Calculated properties

formula; space group; functional; remark; net magnetic moment μ [μ_B/atom]
NdMg₂Ag; Fm-3m; r²SCAN; 4f moments left out; 0.00
Cu₁₆Hg₇SnGe₈S₃₂; Cm; r2SCANh; -; 0.00